Ir₂Rh₄Pt₃Ni₃O₁₈ (space group P3) | r²SCAN+U | V/N: 11 Å3/atom
Tc₂NbN₂ (space group R3̄m) | vdW-DF-cx | V/N: 11 Å3/atom